Calculated properties

Formula & Symmetry & Functional & Result \\
\hline
NbFeAs & No. 216 & DFT (PBE) & shear modulus of elasticity 95 GPa; modulus of elasticity 244 GPa \\
TaRu3C & No. 221 & r2SCAN meta-GGA & density 12.63 g/cm^3; E_coh 6.97 eV atom⁻¹; D(EF) 0.64 per eV per atom \\